DFT results

1. bare TiC(100) versus amorphous SiO2 with 4.1 OH per nm², initial uptake of bis(cyclopentadienyl)ruthenium with no inhibitor, precursor at 10 Pa: transition-state theory on rev-vdW-DF2//r2SCAN+rVV10 (no better than guessing on published processes) (remark: this method missed its lab check on sticking probabilities; first steps on ideal surfaces, not a film's selectivity; one patch of a glass that a learned potential made; the slab has a lower form; this approach missed its lab check on selectivity) log10 of the uptake rate on TiC(100) over that on SiO2 (150 °C) 10.3, log10 of the uptake rate on TiC(100) over that on SiO2 (250 °C) 7.5, log10 of the uptake rate on TiC(100) over that on SiO2 (350 °C) 4.9